Simulation summary

Formula	Symmetry	Case	Method	Result
Ag2Al2TeS3	#5	-	derived from HSE06, and from the study of self-trapping (r2SCAN, with the carrier's self-interaction removed), with any spin-orbit correction	calculated band gap (including any spin-orbit correction) minus the self-trapped hole level depth 2.18 eV
CaAg2Bi2	Cmcm	(041) surface	r2SCAN	E_vac − EF 4.04 eV